| formula | case | theory | remark | result |
|---|---|---|---|---|
| unstrained Si0.75Ge0.25(001) with an overlayer of SiO2 | O atom (bonded to 2 Si at 1.61 Å with an angle of 164°; 5.8 Å into the amorphous SiO2 from the interface) in a stack | r2SCAN ΔSCF on HSE06 geometries | atoms' shifts narrowly missed their lab check; one small model of the interface; the alloy is an ordered stand-in | ΔEB(O 1s) referenced to the average line position inside the a-SiO2 layer -0.05 eV |
| amorphous HfO2 between Ti3AlC(001) electrodes | O atom (bonded to 1 Al at 1.84 Å, 1 Hf at 1.95 Å and 1 Ti at 2.07 Å; 1.3 Å outside the electrode's outer plane) in a stack | LAK ΔSCF on r2SCAN geometries | atoms' shifts narrowly missed their lab check; one small model of the interface; the stack's own moments are left out; the shift's zero is unsure by a few tenths of an eV | O 1s binding energy shift relative to the average in amorphous HfO2 at 3 to 5.5 Å from the metal -0.65 eV |
| hydroxylated anatase TiO2(001) slab with 4.7 terminally bound OH per nm² of surface | O atom (bonded to H and C, and to Ti of the surface) of intact adsorbed iPrOH, θ = 0.78 nm⁻² | PBEsol ΔSCF on r2SCAN+rVV10 geometries | not checked against measurements; the real surface's full reconstruction is left out | core-level O 1s binding-energy shift (relative to O bonded to H and C in gaseous iPrOH) 0.23 eV |
| a-Ga2O3 | O atom (of a hydroxyl; neighbours Ga at 1.85 Å (which has 4 O), Ga at 1.94 Å (5 O); H at 1.008 Å; 1.01 Å from the defect) at interstitial H (charge +1; as a hydroxyl; nearest metals Ga at 2.2 Å, Ga at 2.3 Å, Ga at 2.6 Å, Ga at 2.9 Å and Ga at 2.9 Å) | HSE06 ΔSCF on r2SCAN geometries | a learned potential made the glass; includes a lasting rearrangement of the glass; without the cell's charged background, about 0.2 eV higher per unit of positive charge | oxygen 1s core-level binding energy minus its mean value in the film without defects 0.75 eV |
| OH-terminated α-cristobalite SiO2(101) bearing 4.9 single Si–OH groups per square nanometer | O atom (bonded to C and Al) of intact adsorbed Al(OMe)3, θ = 0.61 nm⁻² | r2SCAN ΔSCF on r2SCAN+rVV10 geometries | not checked against measurements | core-level O 1s binding-energy shift (relative to O bonded to C and Al in gaseous Al(OMe)3) -0.80 eV; initial-state part of the O 1s shift (relative to O bonded to C and Al in gaseous Al(OMe)3) -0.27 eV; final-state (screening) part of the O 1s shift (relative to O bonded to C and Al in gaseous Al(OMe)3) -0.53 eV |
| amorphous Al2O3 on monolayer MoS2 | O atom (bonded to 2 Al at 1.68 to 1.72 Å with an angle of 119°; 3.1 Å from the defect's centre; 2.1 Å into the amorphous Al2O3 from the interface) at an O dangling bond (backed by two Al) with added H (charge 0; 1.7 Å into the amorphous Al2O3 from the interface) in a stack | r2SCAN ΔSCF on HSE06+D3(BJ) geometries | atoms' shifts narrowly missed their lab check; one small model of the interface; includes a wider rearrangement of the stack | O 1s core-level shift with respect to the mean binding energy in the interior of a-Al2O3 without the defect -0.79 eV |
| TiN(001)/amorphous HfO2/TiN(001) with an excess of 5.2 O atoms nm⁻² | O atom (bonded to 1 Ti at 1.74 Å and 1 Hf at 2.12 Å with an angle of 151°; 1.7 Å from the defect's centre; 1.9 Å into the amorphous HfO2 from the electrode's outer plane) at a Ti vacancy (in the electrode's outer plane) in a stack | LAK ΔSCF on r2SCAN geometries | atoms' shifts narrowly missed their lab check; one small model of the interface; the stack has a lower, rebuilt form; atoms move off their sites; the shift's zero is unsure by a few tenths of an eV | O 1s XPS chemical shift from the mean binding energy 3–5.5 Å from the metal electrode in defect-free amorphous HfO2 -0.64 eV |
| amorphous InGaZnO_x (In/Ga/Zn molar ratio 3/2/1) | O atom (of a hydroxyl; neighbours Zn at 2.05 Å (which has 5 O), In at 2.16 Å (6 O), In at 2.63 Å (6 O); H at 0.975 Å; 0.97 Å from the defect) at interstitial H (charge +1; as a hydroxyl; nearest metals Zn at 2.4 Å, Ga at 2.5 Å, In at 2.6 Å, In at 2.9 Å and Ga at 3.0 Å) | LAK ΔSCF on r2SCAN geometries | a learned potential made the glass; without the cell's charged background, about 0.2 eV higher per unit of positive charge | oxygen 1s core-level binding energy minus its mean value in the film without defects 1.35 eV |